Computed values

r²SCAN predicts that Zn on the Sc site at the Σ5 (310)[001] symmetric tilt grain boundary of L1_2 Al₃Sc (1.89 solute atoms per nm²) has a minimum Zn-Al distance of 2.76 Å, a minimum Zn-Sc distance of 2.95 Å and an expansion normal to the boundary relative to the clean boundary of -0.07 Å.